Relaxed structures from a DFT study of O at the Σ11 (113)[1-10] symmetric tilt grain boundary in fcc Ag

They can include metastable forms and reference structures, such as a clean host or a free molecule. Learned potentials proposed many of the starting structures, and made any amorphous part.

A periodic cell (Ag108O), relaxed in r2SCAN:
109
Lattice="12.3151 0 0 0 12.3151 0 0 0 12.3151" pbc="T T T"
Ag 12.122 2.054 2.049
O 2.051 2.053 2.052
Ag 4.295 2.052 2.057
Ag 8.208 2.054 2.052
Ag 6.183 4.133 2.052
Ag 10.234 4.133 2.05
Ag 2.046 4.3 2.054
Ag 4.127 6.187 2.053
Ag 8.207 6.172 2.052
Ag 12.288 6.192 2.053
Ag 2.051 8.211 2.052
Ag 6.166 8.21 2.053
Ag 10.251 8.213 2.051
Ag 4.129 10.23 2.052
Ag 12.289 10.236 2.052
Ag 8.209 10.25 2.052
Ag 2.056 12.122 2.051
Ag 6.183 12.289 2.054
Ag 10.233 12.29 2.052
Ag 6.185 2.054 4.133
Ag 10.235 2.053 4.132
Ag 4.113 4.115 4.116
Ag 8.21 4.114 4.114
Ag 12.302 4.117 4.116
Ag 2.05 6.188 4.132
Ag 6.162 6.165 4.113
Ag 10.255 6.167 4.115
Ag 4.11 8.208 4.113
Ag 8.208 8.211 4.107
Ag 12.308 8.213 4.113
Ag 2.053 10.233 4.131
Ag 6.16 10.256 4.114
Ag 10.256 10.258 4.114
Ag 4.112 12.306 4.115
Ag 8.209 12.309 4.113
Ag 12.306 12.308 4.116
Ag 2.047 2.058 4.299
Ag 4.13 2.057 6.183
Ag 8.209 2.053 6.169
Ag 12.287 2.055 6.187
Ag 2.05 4.134 6.186
Ag 6.162 4.114 6.163
Ag 10.255 4.114 6.165
Ag 4.112 6.165 6.163
Ag 8.208 6.164 6.163
Ag 12.305 6.166 6.164
Ag 2.051 8.211 6.167
Ag 6.16 8.21 6.162
Ag 10.256 8.212 6.163
Ag 4.11 10.256 6.163
Ag 8.208 10.259 6.162
Ag 12.307 10.256 6.163
Ag 2.05 12.29 6.184
Ag 6.161 12.308 6.162
Ag 10.257 12.309 6.163
Ag 2.051 2.054 8.21
Ag 6.167 2.054 8.209
Ag 10.249 2.054 8.21
Ag 4.112 4.113 8.209
Ag 8.208 4.111 8.21
Ag 12.304 4.114 8.213
Ag 2.05 6.174 8.21
Ag 6.16 6.163 8.211
Ag 10.256 6.164 8.211
Ag 4.106 8.21 8.209
Ag 8.208 8.211 8.21
Ag 12.311 8.212 8.211
Ag 2.051 10.249 8.209
Ag 6.16 10.259 8.209
Ag 10.257 10.26 8.209
Ag 4.112 12.309 8.206
Ag 8.209 12.312 8.21
Ag 12.305 12.309 8.21
Ag 4.13 2.052 10.232
Ag 12.287 2.051 10.236
Ag 2.052 4.133 10.235
Ag 2.051 12.288 10.232
Ag 8.208 2.054 10.251
Ag 6.159 4.113 10.256
Ag 10.256 4.115 10.257
Ag 4.109 6.166 10.256
Ag 8.208 6.163 10.258
Ag 12.306 6.167 10.256
Ag 2.051 8.212 10.253
Ag 6.16 8.211 10.256
Ag 10.257 8.213 10.257
Ag 4.111 10.257 10.255
Ag 8.209 10.259 10.257
Ag 12.304 10.258 10.256
Ag 6.161 12.308 10.255
Ag 10.255 12.309 10.257
Ag 2.054 2.05 12.119
Ag 6.181 2.054 12.288
Ag 10.232 2.053 12.287
Ag 4.11 4.113 12.303
Ag 8.207 4.113 12.306
Ag 12.305 4.116 12.304
Ag 2.048 6.189 12.288
Ag 6.16 6.165 12.305
Ag 10.257 6.166 12.305
Ag 4.109 8.21 12.307
Ag 8.208 8.211 12.312
Ag 12.307 8.214 12.306
Ag 2.051 10.235 12.288
Ag 6.161 10.256 12.305
Ag 10.255 10.258 12.306
Ag 4.114 12.306 12.303
Ag 8.207 12.309 12.306
Ag 12.304 12.307 12.304

A periodic cell (Ag108O), relaxed in r2SCAN:
109
Lattice="12.3151 0 0 0 12.3151 0 0 0 12.3151" pbc="T T T"
Ag 2.052 6.157 0
Ag -0.001 8.216 -0.001
O 1.019 1.022 1.041
Ag 6.158 0 2.056
Ag 10.248 0.001 2.057
Ag 4.124 2.058 2.061
Ag 8.211 2.057 2.055
Ag 2.056 4.123 2.058
Ag 6.167 4.113 2.058
Ag 10.199 4.175 2.062
Ag -0.001 6.16 2.055
Ag 4.108 6.17 2.059
Ag 8.197 6.176 2.058
Ag 2.054 8.214 2.054
Ag 6.172 8.196 2.058
Ag 10.261 8.203 2.058
Ag 4.171 10.197 2.062
Ag 0 10.251 2.057
Ag 8.202 10.261 2.059
Ag 2.255 12.128 2.249
Ag 12.122 2.253 2.254
Ag 12.309 0 4.125
Ag 2.059 2.061 4.125
Ag 6.169 2.06 4.111
Ag 4.104 4.103 4.102
Ag 8.194 4.123 4.12
Ag 2.058 6.171 4.11
Ag 6.155 6.157 4.111
Ag 10.25 6.179 4.12
Ag 4.118 8.193 4.12
Ag 8.214 8.215 4.111
Ag 12.311 8.202 4.111
Ag 6.175 10.25 4.12
Ag 10.269 10.271 4.103
Ag 8.203 12.312 4.111
Ag 10.198 2.064 4.175
Ag 12.308 4.176 4.176
Ag 2.059 10.199 4.17
Ag 4.174 12.309 4.174
Ag 2.054 0.002 6.158
Ag -0.001 2.058 6.16
Ag 4.112 2.062 6.168
Ag 8.195 2.06 6.173
Ag 2.061 4.113 6.168
Ag 6.156 4.113 6.157
Ag 10.247 4.124 6.177
Ag 4.111 6.157 6.156
Ag 8.205 6.166 6.164
Ag 12.312 6.177 6.174
Ag 2.058 8.196 6.172
Ag 6.163 8.207 6.163
Ag 10.258 8.215 6.156
Ag 4.118 10.249 6.173
Ag 8.214 10.259 6.156
Ag 12.31 10.26 6.167
Ag 6.174 12.313 6.172
Ag 10.257 12.313 6.17
Ag 12.312 -0.001 8.211
Ag 2.055 2.057 8.21
Ag 6.17 2.06 8.197
Ag 10.256 2.061 8.2
Ag 4.119 4.122 8.195
Ag 8.212 4.115 8.214
Ag 12.309 4.114 8.201
Ag 2.056 6.175 8.198
Ag 6.162 6.163 8.206
Ag 10.258 6.16 8.215
Ag 4.111 8.212 8.212
Ag 8.205 8.208 8.205
Ag 12.31 8.199 8.197
Ag 2.059 10.259 8.199
Ag 6.155 10.258 8.212
Ag 10.248 10.25 8.194
Ag 4.112 12.312 8.197
Ag 8.195 12.313 8.197
Ag 4.167 2.063 10.198
Ag 12.311 2.059 10.243
Ag 2.056 4.17 10.2
Ag 4.115 6.175 10.25
Ag 10.249 8.197 10.25
Ag 12.307 10.201 10.196
Ag 8.193 10.25 10.249
Ag 2.061 12.309 10.24
Ag 10.195 12.308 10.195
Ag 8.199 2.061 10.258
Ag 6.172 4.121 10.25
Ag 10.266 4.106 10.265
Ag 8.212 6.159 10.258
Ag 12.311 6.173 10.258
Ag 2.057 8.201 10.259
Ag 6.155 8.212 10.258
Ag 4.103 10.267 10.263
Ag 6.167 12.314 10.256
Ag 2.236 2.233 12.118
Ag 12.123 12.133 12.109
Ag 8.211 0.001 12.312
Ag 6.156 2.056 12.314
Ag 10.246 2.06 12.31
Ag 8.201 4.111 12.309
Ag 12.309 4.127 12.311
Ag 4.163 4.165 12.31
Ag 6.17 6.172 12.311
Ag 10.26 6.173 12.309
Ag 4.108 8.2 12.309
Ag 8.196 8.198 12.311
Ag 2.059 10.248 12.309
Ag 10.2 10.203 12.31
Ag 6.168 10.26 12.308
Ag 4.121 12.313 12.31

A periodic cell (Ag107O), relaxed in r2SCAN:
108
Lattice="12.3151 0 0 0 12.3151 0 0 0 12.3151" pbc="T T T"
O 8.207 1.063 0.013
Ag 2.049 2.041 0.001
Ag 6.129 2.048 0
Ag 10.284 2.042 0.004
Ag 4.11 4.085 0.002
Ag 8.207 4.145 0.002
Ag 12.305 4.085 0.001
Ag 2.049 6.141 0.002
Ag 6.15 6.157 0.002
Ag 10.264 6.154 0.003
Ag 4.101 8.2 0.002
Ag 8.208 8.213 0.002
Ag 12.313 8.2 0.001
Ag 2.051 10.256 0.003
Ag 6.181 10.274 0.002
Ag 10.235 10.272 0.001
Ag 4.106 12.303 0.001
Ag 12.309 12.303 0.004
Ag 6.163 8.211 2.049
Ag 10.253 8.209 2.049
Ag 4.117 10.266 2.049
Ag 8.209 10.271 2.033
Ag 12.299 10.265 2.049
Ag 6.184 12.304 2.027
Ag 10.231 12.302 2.026
Ag 4.108 2.04 2.055
Ag 8.204 2.049 2.084
Ag 12.309 2.04 2.055
Ag 2.05 4.098 2.055
Ag 6.153 4.105 2.058
Ag 10.262 4.102 2.055
Ag -0.001 6.156 2.056
Ag 4.101 6.159 2.057
Ag 8.208 6.154 2.061
Ag 2.05 8.214 2.053
Ag 2.051 12.308 2.053
Ag 2.05 2.045 4.104
Ag 6.156 2.041 4.106
Ag 10.26 2.042 4.102
Ag 4.103 4.099 4.108
Ag 8.209 4.086 4.101
Ag 12.312 4.098 4.107
Ag 2.05 6.156 4.108
Ag 6.155 6.158 4.11
Ag 10.261 6.157 4.108
Ag 4.106 8.216 4.106
Ag 8.208 8.2 4.11
Ag 12.309 8.214 4.105
Ag 2.05 10.264 4.103
Ag 6.163 10.265 4.094
Ag 10.252 10.264 4.095
Ag 4.11 12.312 4.103
Ag 8.205 12.305 4.103
Ag 12.307 12.311 4.101
Ag 4.105 2.045 6.16
Ag 8.208 2.041 6.16
Ag 12.309 2.045 6.159
Ag 2.05 4.098 6.16
Ag 6.154 4.099 6.162
Ag 10.26 4.099 6.159
Ag 8.207 6.142 6.16
Ag 4.103 6.157 6.16
Ag 12.312 6.154 6.16
Ag 2.05 8.21 6.159
Ag 6.157 8.216 6.161
Ag 10.258 8.213 6.159
Ag 4.106 10.264 6.159
Ag 8.207 10.257 6.16
Ag 12.309 10.263 6.159
Ag 2.051 12.313 6.16
Ag 6.156 12.308 6.162
Ag 10.259 12.309 6.158
Ag 2.049 2.045 8.215
Ag 6.158 2.04 8.218
Ag 10.259 2.04 8.216
Ag 4.104 4.1 8.213
Ag 8.207 4.086 8.22
Ag 12.31 4.098 8.212
Ag 2.05 6.155 8.211
Ag 6.155 6.159 8.211
Ag 10.259 6.158 8.211
Ag 4.105 8.216 8.214
Ag 8.206 8.2 8.21
Ag 12.311 8.213 8.213
Ag 2.05 10.264 8.216
Ag 6.161 10.266 8.226
Ag 10.252 10.264 8.224
Ag 4.108 12.311 8.218
Ag 8.209 12.302 8.216
Ag 12.306 12.312 8.216
Ag 8.209 2.044 10.242
Ag 4.105 2.041 10.264
Ag 12.307 2.04 10.265
Ag 2.048 4.098 10.264
Ag 6.154 4.105 10.263
Ag 10.259 4.102 10.264
Ag 4.101 6.159 10.263
Ag 8.207 6.154 10.258
Ag 12.313 6.158 10.262
Ag 2.05 8.214 10.267
Ag 6.161 8.211 10.271
Ag 10.253 8.209 10.27
Ag 4.115 10.265 10.272
Ag 8.207 10.273 10.287
Ag 12.299 10.264 10.269
Ag 2.049 12.309 10.266
Ag 6.18 12.302 10.29
Ag 10.234 12.3 10.29

A periodic cell (Ag110O), relaxed in r2SCAN with the first 15 atoms held:
111
Lattice="7.2568 4.8136 0 -7.2568 4.8136 0 0 0 27.5464" pbc="T T T"
Ag -2.177 2.419 0
Ag 0.725 2.419 0
Ag 3.628 2.42 0
Ag -0.726 7.233 0
Ag 2.177 7.233 0
Ag -5.08 5.034 1.37
Ag -2.177 5.034 1.37
Ag 0.726 5.034 1.37
Ag 3.628 5.034 1.37
Ag 6.531 5.034 1.37
Ag -5.08 5.034 26.176
Ag -2.177 5.034 26.176
Ag 0.726 5.034 26.176
Ag 3.628 5.034 26.176
Ag 6.531 5.034 26.176
Ag -3.628 2.837 2.517
Ag -0.725 2.837 2.515
Ag 2.177 2.836 2.517
Ag -2.178 7.65 2.515
Ag 0.725 7.65 2.517
Ag 0.727 0.656 3.811
Ag -3.629 5.47 3.811
Ag -0.727 5.471 3.811
Ag 2.177 5.472 3.807
Ag 5.08 5.471 3.811
Ag -2.177 3.277 5.004
Ag 0.723 3.277 5.005
Ag 3.63 3.277 5.005
Ag -0.726 8.09 5.004
Ag 2.177 8.088 5.008
Ag -0.725 1.096 6.268
Ag -5.08 5.912 6.269
Ag -2.178 5.91 6.268
Ag 0.726 5.91 6.267
Ag 3.628 5.91 6.267
Ag -3.63 3.722 7.475
Ag -0.727 3.72 7.478
Ag 2.177 3.721 7.47
Ag 5.081 3.72 7.478
Ag 0.727 8.536 7.475
Ag -2.181 1.541 8.734
Ag 0.722 1.541 8.739
Ag -3.625 6.354 8.739
Ag -0.722 6.354 8.734
Ag 2.177 6.352 8.736
Ag -5.08 4.16 9.939
Ag -2.175 4.16 9.934
Ag 0.724 4.157 9.935
Ag 3.629 4.157 9.935
Ag -0.728 8.974 9.934
Ag -0.73 1.981 11.231
Ag 2.177 1.989 11.197
Ag -2.173 6.794 11.231
Ag 0.729 6.784 11.228
Ag 3.624 6.784 11.228
Ag -6.597 4.549 12.352
Ag -3.563 4.549 12.351
Ag -0.721 4.598 12.392
Ag 2.177 4.588 12.383
Ag 5.074 4.598 12.392
Ag -2.199 2.37 13.775
Ag 0.642 2.518 13.768
Ag 3.711 2.518 13.768
O -5.08 5.598 13.795
Ag 2.177 7.133 13.778
Ag -0.704 7.184 13.775
Ag -6.601 4.535 15.204
Ag -3.559 4.534 15.204
Ag -0.718 4.596 15.158
Ag 2.177 4.58 15.164
Ag 5.072 4.596 15.158
Ag -0.729 1.976 16.314
Ag 2.177 1.979 16.35
Ag -2.174 6.79 16.314
Ag 0.73 6.774 16.325
Ag 3.624 6.774 16.325
Ag 0.726 4.149 17.612
Ag 3.629 4.149 17.612
Ag -5.08 4.15 17.613
Ag -2.171 4.153 17.618
Ag -0.731 8.967 17.618
Ag -2.179 1.533 18.814
Ag 0.722 1.534 18.808
Ag -3.625 6.347 18.808
Ag -0.723 6.346 18.814
Ag 2.177 6.344 18.814
Ag -3.629 3.715 20.073
Ag -0.725 3.715 20.072
Ag 2.177 3.716 20.078
Ag 5.079 3.715 20.072
Ag 0.726 8.529 20.073
Ag -0.723 1.09 21.279
Ag -5.08 5.907 21.279
Ag -2.18 5.903 21.279
Ag 0.726 5.904 21.281
Ag 3.629 5.904 21.281
Ag -2.177 3.272 22.543
Ag 0.724 3.273 22.542
Ag 3.63 3.273 22.542
Ag -0.725 8.085 22.543
Ag 2.177 8.084 22.541
Ag 0.728 0.653 23.736
Ag -3.63 5.467 23.736
Ag -0.726 5.469 23.736
Ag 2.177 5.468 23.738
Ag 5.08 5.469 23.736
Ag -3.628 2.835 25.031
Ag -0.723 2.833 25.031
Ag 2.177 2.835 25.029
Ag -2.179 7.646 25.031
Ag 0.725 7.649 25.031

A periodic cell (Ag110O), relaxed in r2SCAN with the first 15 atoms held:
111
Lattice="7.2568 4.8136 0 -7.2568 4.8136 0 0 0 27.5464" pbc="T T T"
Ag -2.177 2.419 0
Ag 0.725 2.419 0
Ag 3.628 2.42 0
Ag -0.726 7.233 0
Ag 2.177 7.233 0
Ag -5.08 5.034 1.37
Ag -2.177 5.034 1.37
Ag 0.726 5.034 1.37
Ag 3.628 5.034 1.37
Ag 6.531 5.034 1.37
Ag -5.08 5.034 26.176
Ag -2.177 5.034 26.176
Ag 0.726 5.034 26.176
Ag 3.628 5.034 26.176
Ag 6.531 5.034 26.176
Ag -3.629 2.832 2.515
Ag -0.727 2.833 2.513
Ag 2.176 2.831 2.515
Ag -2.177 7.645 2.515
Ag 0.727 7.646 2.513
Ag 0.724 0.649 3.809
Ag -3.629 5.462 3.805
Ag -0.725 5.463 3.809
Ag 2.178 5.461 3.809
Ag 5.078 5.461 3.809
Ag -2.176 3.264 5
Ag 0.725 3.263 5.002
Ag 3.628 3.266 5.003
Ag -0.726 8.077 5.002
Ag 2.175 8.077 5
Ag -0.728 1.079 6.266
Ag -5.077 5.894 6.26
Ag -2.181 5.894 6.26
Ag 0.727 5.893 6.266
Ag 3.628 5.896 6.268
Ag -3.629 3.697 7.463
Ag -0.728 3.7 7.468
Ag 2.178 3.703 7.471
Ag 5.077 3.703 7.471
Ag 0.727 8.514 7.468
Ag -2.177 1.511 8.739
Ag 0.731 1.52 8.721
Ag -3.629 6.332 8.733
Ag -0.732 6.334 8.721
Ag 2.176 6.325 8.739
Ag -5.072 4.123 9.916
Ag -2.186 4.123 9.916
Ag 0.71 4.138 9.916
Ag 3.628 4.126 9.948
Ag -0.712 8.951 9.916
Ag 2.183 1.931 11.22
Ag -0.7 1.981 11.22
Ag -2.185 6.745 11.22
Ag 3.628 6.726 11.223
Ag 0.699 6.794 11.22
Ag 2.005 4.584 12.32
Ag 5.249 4.584 12.32
Ag -3.629 4.463 12.373
Ag -6.476 4.565 12.395
Ag -0.782 4.565 12.396
Ag 0.701 2.327 13.776
Ag -2.166 2.362 13.775
O 3.627 4.229 13.779
Ag -3.629 6.83 13.777
Ag -0.703 7.141 13.776
Ag 2.164 7.175 13.775
Ag -3.629 4.465 15.18
Ag -6.476 4.566 15.157
Ag -0.783 4.566 15.157
Ag 2.003 4.584 15.233
Ag 5.252 4.584 15.233
Ag 2.186 1.932 16.331
Ag -0.702 1.982 16.331
Ag -2.188 6.745 16.331
Ag 3.627 6.726 16.329
Ag 0.7 6.795 16.331
Ag -5.073 4.124 17.636
Ag -2.185 4.124 17.636
Ag 0.71 4.138 17.636
Ag 3.627 4.126 17.603
Ag -0.711 8.952 17.636
Ag -2.177 1.512 18.813
Ag 0.731 1.52 18.828
Ag -3.629 6.333 18.818
Ag -0.732 6.334 18.828
Ag 2.175 6.325 18.813
Ag -3.629 3.699 20.087
Ag -0.728 3.7 20.082
Ag 2.179 3.703 20.078
Ag 5.077 3.703 20.078
Ag 0.727 8.514 20.082
Ag -0.729 1.078 21.285
Ag -5.077 5.893 21.289
Ag -2.18 5.893 21.289
Ag 0.728 5.892 21.285
Ag 3.628 5.896 21.282
Ag -2.176 3.264 22.548
Ag 0.727 3.263 22.546
Ag 3.628 3.265 22.546
Ag -0.728 8.077 22.546
Ag 2.175 8.078 22.548
Ag 0.724 0.648 23.738
Ag -3.629 5.462 23.742
Ag -0.725 5.461 23.738
Ag 2.179 5.461 23.74
Ag 5.077 5.461 23.74
Ag -3.629 2.831 25.031
Ag -0.727 2.832 25.035
Ag 2.176 2.831 25.033
Ag -2.177 7.645 25.033
Ag 0.727 7.645 25.035

A periodic cell (Ag110O), relaxed in r2SCAN with the first 15 atoms held:
111
Lattice="7.2568 4.8136 0 -7.2568 4.8136 0 0 0 27.5464" pbc="T T T"
Ag -2.177 2.419 0
Ag 0.725 2.419 0
Ag 3.628 2.42 0
Ag -0.726 7.233 0
Ag 2.177 7.233 0
Ag -5.08 5.034 1.37
Ag -2.177 5.034 1.37
Ag 0.726 5.034 1.37
Ag 3.628 5.034 1.37
Ag 6.531 5.034 1.37
Ag -5.08 5.034 26.176
Ag -2.177 5.034 26.176
Ag 0.726 5.034 26.176
Ag 3.628 5.034 26.176
Ag 6.531 5.034 26.176
Ag -3.628 2.831 2.517
Ag -0.724 2.833 2.514
Ag 2.176 2.833 2.514
Ag -2.177 7.645 2.517
Ag 0.726 7.644 2.513
Ag 0.726 0.649 3.805
Ag -3.628 5.463 3.804
Ag -0.725 5.461 3.806
Ag 2.177 5.461 3.806
Ag 5.081 5.463 3.804
Ag -2.175 3.264 5
Ag 0.726 3.264 5.003
Ag 3.628 3.264 5
Ag -0.724 8.076 4.996
Ag 2.176 8.076 4.996
Ag -0.727 1.078 6.257
Ag -5.077 5.891 6.257
Ag -2.175 5.893 6.258
Ag 0.727 5.889 6.26
Ag 3.628 5.893 6.258
Ag -3.629 3.699 7.464
Ag -0.725 3.698 7.473
Ag 2.179 3.698 7.473
Ag 5.083 3.699 7.464
Ag 0.727 8.51 7.468
Ag -2.18 1.518 8.723
Ag 0.727 1.508 8.713
Ag -3.623 6.331 8.723
Ag -0.722 6.324 8.728
Ag 2.176 6.324 8.728
Ag -5.076 4.125 9.92
Ag -2.185 4.14 9.922
Ag 0.727 4.121 9.927
Ag 3.639 4.14 9.922
Ag -0.726 8.939 9.92
Ag -0.747 1.936 11.182
Ag 2.202 1.935 11.182
Ag 0.727 6.749 11.216
Ag -2.168 6.776 11.219
Ag 3.622 6.776 11.219
Ag -6.529 4.531 12.356
Ag -3.613 4.581 12.384
Ag -0.722 4.556 12.353
Ag 2.177 4.556 12.353
Ag 5.068 4.581 12.384
Ag 0.727 2.239 13.547
Ag -0.718 7.218 13.738
Ag 2.17 7.217 13.738
Ag -2.2 2.373 13.756
Ag -3.604 7.187 13.756
Ag -6.533 4.588 15.139
Ag -3.711 4.601 15.133
Ag 5.158 4.601 15.133
Ag -0.969 4.735 15.089
Ag 2.415 4.734 15.09
O 0.722 3.339 15.471
Ag 0.724 6.798 16.289
Ag -2.188 6.857 16.336
Ag 3.636 6.857 16.335
Ag -0.809 1.927 16.395
Ag 2.257 1.928 16.394
Ag -5.094 4.176 17.629
Ag -2.19 4.201 17.622
Ag 3.638 4.201 17.622
Ag -0.715 8.99 17.629
Ag 0.724 4.232 17.665
Ag -2.186 1.569 18.847
Ag 0.724 1.566 18.842
Ag -3.622 6.383 18.846
Ag -0.727 6.389 18.819
Ag 2.175 6.389 18.819
Ag -3.632 3.747 20.092
Ag 5.081 3.747 20.092
Ag -0.729 3.753 20.081
Ag 2.178 3.753 20.081
Ag 0.725 8.562 20.096
Ag -0.728 1.123 21.299
Ag -5.079 5.936 21.299
Ag -2.174 5.933 21.298
Ag 0.725 5.935 21.296
Ag 3.623 5.933 21.298
Ag -2.175 3.294 22.552
Ag 0.725 3.295 22.552
Ag 3.625 3.294 22.552
Ag -0.726 8.107 22.554
Ag 2.176 8.107 22.554
Ag 0.725 0.666 23.742
Ag -3.63 5.481 23.744
Ag -0.726 5.482 23.742
Ag 2.177 5.482 23.742
Ag 5.08 5.482 23.744
Ag -3.628 2.841 25.033
Ag -0.724 2.84 25.034
Ag 2.175 2.84 25.034
Ag -2.178 7.655 25.033
Ag 0.725 7.655 25.037

A periodic cell (Ag110O), relaxed in r2SCAN with the first 15 atoms held:
111
Lattice="7.2568 4.8136 0 -7.2568 4.8136 0 0 0 27.5464" pbc="T T T"
Ag -2.177 2.419 0
Ag 0.725 2.419 0
Ag 3.628 2.42 0
Ag -0.726 7.233 0
Ag 2.177 7.233 0
Ag -5.08 5.034 1.37
Ag -2.177 5.034 1.37
Ag 0.726 5.034 1.37
Ag 3.628 5.034 1.37
Ag 6.531 5.034 1.37
Ag -5.08 5.034 26.176
Ag -2.177 5.034 26.176
Ag 0.726 5.034 26.176
Ag 3.628 5.034 26.176
Ag 6.531 5.034 26.176
Ag -3.632 2.836 2.509
Ag -0.727 2.836 2.513
Ag 2.177 2.836 2.513
Ag -2.174 7.649 2.509
Ag 0.725 7.647 2.516
Ag 0.725 0.657 3.797
Ag -3.626 5.472 3.795
Ag -0.724 5.471 3.805
Ag 2.175 5.471 3.805
Ag 5.077 5.472 3.795
Ag -2.179 3.28 4.984
Ag 0.725 3.275 4.992
Ag 3.629 3.28 4.984
Ag -0.727 8.094 4.993
Ag 2.177 8.094 4.993
Ag -0.744 1.093 6.236
Ag -5.063 5.906 6.236
Ag 0.725 5.914 6.249
Ag -2.18 5.914 6.251
Ag 3.63 5.914 6.251
Ag -3.616 3.713 7.455
Ag -0.738 3.732 7.455
Ag 2.187 3.733 7.455
Ag 5.066 3.713 7.454
Ag 0.725 8.523 7.467
Ag 0.726 1.61 8.572
Ag -0.721 6.315 8.727
Ag 2.171 6.316 8.727
Ag -2.181 1.529 8.752
Ag -3.625 6.343 8.752
Ag -4.958 4.027 9.906
Ag -0.85 8.839 9.905
Ag 0.725 4.134 9.97
Ag -2.153 4.151 9.954
Ag 3.602 4.151 9.954
O 0.723 0.67 10.606
Ag -2.151 6.743 11.282
Ag 3.6 6.743 11.282
Ag 0.724 6.76 11.26
Ag -0.869 2.056 11.37
Ag 2.318 2.054 11.368
Ag -3.611 4.542 12.435
Ag 5.061 4.543 12.434
Ag -0.714 4.591 12.461
Ag 2.163 4.59 12.461
Ag -6.531 4.47 12.594
Ag 0.725 2.369 13.849
Ag -3.612 7.165 13.85
Ag -0.726 7.155 13.839
Ag 2.175 7.155 13.839
Ag -2.195 2.351 13.85
Ag -3.641 4.557 15.184
Ag -0.733 4.552 15.2
Ag 2.183 4.552 15.199
Ag 5.091 4.557 15.184
Ag -6.532 4.549 15.263
Ag -2.175 6.755 16.348
Ag 3.626 6.755 16.349
Ag -0.731 1.943 16.354
Ag 2.181 1.943 16.353
Ag 0.725 6.738 16.361
Ag -2.182 4.127 17.631
Ag 0.725 4.121 17.637
Ag 3.632 4.127 17.631
Ag -5.074 4.12 17.651
Ag -0.733 8.933 17.651
Ag -2.179 1.508 18.83
Ag 0.725 1.506 18.826
Ag -3.628 6.322 18.83
Ag -0.728 6.318 18.832
Ag 2.179 6.318 18.832
Ag -3.626 3.692 20.093
Ag -0.726 3.693 20.086
Ag 2.176 3.693 20.086
Ag 5.077 3.692 20.093
Ag 0.725 8.503 20.096
Ag -0.725 1.075 21.291
Ag -5.081 5.888 21.291
Ag -2.177 5.888 21.296
Ag 0.725 5.885 21.294
Ag 3.628 5.887 21.296
Ag -2.175 3.258 22.555
Ag 0.726 3.258 22.552
Ag 3.626 3.258 22.555
Ag -0.726 8.073 22.557
Ag 2.177 8.073 22.557
Ag 0.726 0.646 23.744
Ag -3.63 5.458 23.743
Ag -0.726 5.458 23.743
Ag 2.177 5.458 23.743
Ag 5.082 5.458 23.743
Ag -3.628 2.831 25.037
Ag -0.724 2.831 25.037
Ag 2.175 2.831 25.037
Ag -2.178 7.645 25.037
Ag 0.725 7.645 25.037

A periodic cell (Ag110O), relaxed in r2SCAN with the first 15 atoms held:
111
Lattice="7.2568 4.8136 0 -7.2568 4.8136 0 0 0 27.5464" pbc="T T T"
Ag -2.177 2.419 0
Ag 0.725 2.419 0
Ag 3.628 2.42 0
Ag -0.726 7.233 0
Ag 2.177 7.233 0
Ag -5.08 5.034 1.37
Ag -2.177 5.034 1.37
Ag 0.726 5.034 1.37
Ag 3.628 5.034 1.37
Ag 6.531 5.034 1.37
Ag -5.08 5.034 26.176
Ag -2.177 5.034 26.176
Ag 0.726 5.034 26.176
Ag 3.628 5.034 26.176
Ag 6.531 5.034 26.176
Ag -3.629 2.842 2.51
Ag -0.726 2.842 2.513
Ag 2.177 2.841 2.513
Ag -2.177 7.655 2.513
Ag 0.726 7.655 2.51
Ag 0.726 0.671 3.802
Ag -3.628 5.485 3.802
Ag -0.728 5.485 3.803
Ag 2.177 5.486 3.8
Ag 5.082 5.485 3.803
Ag -2.179 3.297 4.994
Ag 0.728 3.298 4.994
Ag 3.626 3.298 4.994
Ag -0.724 8.11 4.994
Ag 2.177 8.115 4.996
Ag 0.727 5.94 6.247
Ag 3.626 5.94 6.247
Ag -0.719 1.128 6.252
Ag -5.08 5.941 6.255
Ag -2.184 5.941 6.252
Ag -0.725 3.762 7.449
Ag 5.079 3.762 7.449
Ag -3.631 3.759 7.462
Ag 2.177 3.761 7.461
Ag 0.728 8.572 7.462
Ag -2.173 1.588 8.695
Ag 0.725 1.589 8.721
Ag -3.628 6.402 8.721
Ag -0.73 6.401 8.695
Ag 2.177 6.397 8.713
Ag -5.08 4.225 9.92
Ag -2.168 4.216 9.912
Ag 0.714 4.204 9.912
Ag 3.64 4.204 9.912
Ag -0.735 9.03 9.912
Ag -0.738 2.009 11.203
Ag 2.177 1.997 11.172
Ag -2.165 6.823 11.203
Ag 0.693 6.878 11.152
Ag 3.661 6.878 11.152
Ag 2.177 4.892 12.26
Ag -6.531 4.595 12.392
Ag -3.629 4.595 12.392
Ag -0.756 4.607 12.39
Ag 5.109 4.607 12.39
O 2.177 2.971 13.24
Ag -2.342 2.34 13.771
Ag -0.561 7.154 13.771
Ag 2.177 7.255 13.778
Ag 0.31 2.163 13.895
Ag -3.213 6.977 13.895
Ag 2.177 4.548 15.085
Ag -6.522 4.51 15.208
Ag -3.637 4.51 15.208
Ag -0.769 4.548 15.156
Ag 5.123 4.548 15.156
Ag 2.177 1.919 16.325
Ag 0.749 6.704 16.333
Ag 3.605 6.704 16.333
Ag -0.774 1.922 16.41
Ag -2.129 6.736 16.41
Ag -5.08 4.107 17.639
Ag -2.182 4.104 17.644
Ag 0.733 4.107 17.579
Ag 3.621 4.107 17.579
Ag -0.721 8.918 17.644
Ag -2.197 1.487 18.844
Ag 0.728 1.501 18.825
Ag -3.631 6.315 18.825
Ag -0.705 6.3 18.844
Ag 2.177 6.308 18.833
Ag -3.631 3.684 20.092
Ag -0.715 3.682 20.076
Ag 2.177 3.692 20.065
Ag 5.069 3.682 20.076
Ag 0.728 8.498 20.092
Ag -0.725 1.066 21.288
Ag -5.08 5.883 21.286
Ag -2.178 5.879 21.288
Ag 0.729 5.878 21.298
Ag 3.625 5.878 21.298
Ag -2.173 3.253 22.546
Ag 0.73 3.252 22.546
Ag 3.624 3.252 22.546
Ag -0.73 8.067 22.546
Ag 2.177 8.071 22.557
Ag 0.725 0.641 23.741
Ag -3.628 5.455 23.741
Ag -0.725 5.452 23.742
Ag 2.177 5.453 23.746
Ag 5.079 5.452 23.742
Ag -3.626 2.829 25.033
Ag -0.725 2.83 25.032
Ag 2.177 2.829 25.035
Ag -2.178 7.643 25.032
Ag 0.724 7.643 25.033
